{"compound": "V,N-codoped monoclinic HfO2 (P21/c) with V on 3.12% of cation sites and N on 1.56% of anion sites", "system": "relaxed lattice parameters and positions (zero stress), one Hf31VO63N SQS, no configurational averaging", "method": "DFT (PBEsol)", "remark": "not checked against measurements", "shortest edge of the pseudocubic cell [Å]": 5.093, "middle edge of the pseudocubic cell [Å]": 5.166, "longest edge of the pseudocubic cell [Å]": 5.267}
{"compound": "tetragonal polymorph of Hf0.5Zr0.5O2 (P42/nmc) with cerium replacing 25% of the host cations", "system": "relaxed lattice parameters and positions (zero stress), one Hf12Zr12Ce8O64 SQS, no configurational averaging", "method": "r2SCAN+rVV10", "shortest edge of the pseudocubic cell [Å]": 5.159, "middle edge of the pseudocubic cell [Å]": 5.167, "longest edge of the pseudocubic cell [Å]": 5.268}
{"compound": "Ti-substituted Pbca ZrO2 (antipolar orthorhombic), Ti/(all cations) = 6.25%", "system": "lattice-matched to the polar phase's (001) plane under -1% biaxial strain, own minimum-energy orientation, cation disorder from a single Zr30Ti2O64 SQS", "method": "r2SCAN+rVV10", "remark": "not checked against measurements", "shortest edge of the pseudocubic cell [Å]": 4.990, "middle edge of the pseudocubic cell [Å]": 5.086, "longest edge of the pseudocubic cell [Å]": 5.212}
{"compound": "antipolar orthorhombic (Pbca) ZrO2 with Al on 6.25% of the cation sites and compensating vacancies on 1.56% of the O sites", "system": "clamped to the polar phase's (111) plane at -1% biaxial strain, in its own lowest orientation, one quasi-random Zr30Al2O63 cell", "method": "r2SCAN meta-GGA", "remark": "not checked against measurements", "shortest edge of the pseudocubic cell [Å]": 5.042, "middle edge of the pseudocubic cell [Å]": 5.080, "longest edge of the pseudocubic cell [Å]": 5.223}
{"compound": "zinc-doped tetragonal Hf0.5Zr0.5O2 (space group P42/nmc) with Zn on 3.12% of its cation sites and compensating vacancies on 1.56% of its O sites", "system": "lattice-matched to the polar phase's (111) plane under 0% biaxial strain, own minimum-energy orientation, cation disorder from a single Zr16Hf15ZnO63 SQS", "method": "DFT (PBEsol)", "remark": "not checked against measurements", "shortest edge of the pseudocubic cell [Å]": 5.065, "middle edge of the pseudocubic cell [Å]": 5.066, "longest edge of the pseudocubic cell [Å]": 5.179}
{"compound": "vacancy-compensated Mg-doped ZrO2 in the antipolar Pbca structure, 3.12% Mg on cation sites, 1.56% V_O on O sites", "system": "relaxed lattice parameters and positions (zero stress), one Zr31MgO63 SQS, no configurational averaging", "method": "DFT (PBEsol)", "remark": "not checked against measurements", "shortest edge of the pseudocubic cell [Å]": 5.020, "middle edge of the pseudocubic cell [Å]": 5.083, "longest edge of the pseudocubic cell [Å]": 5.240}
{"compound": "Si-substituted Pbca HfO2 (antipolar orthorhombic), Si/(all cations) = 6.25%", "system": "lattice-matched to the polar phase's (111) plane under +3% biaxial strain, own minimum-energy orientation, cation disorder from a single Hf30Si2O64 SQS", "method": "DFT-LDA", "remark": "not checked against measurements", "shortest edge of the pseudocubic cell [Å]": 5.016, "middle edge of the pseudocubic cell [Å]": 5.044, "longest edge of the pseudocubic cell [Å]": 5.208}
{"compound": "monoclinic (P21/c) ZrO2 with La on 6.25% of the cation sites and compensating vacancies on 1.56% of the O sites", "system": "clamped to the polar phase's (111) plane at +2% biaxial strain, in its own lowest orientation, one quasi-random Zr30La2O63 cell", "method": "DFT-LDA", "remark": "not checked against measurements", "shortest edge of the pseudocubic cell [Å]": 4.962, "middle edge of the pseudocubic cell [Å]": 5.105, "longest edge of the pseudocubic cell [Å]": 5.318}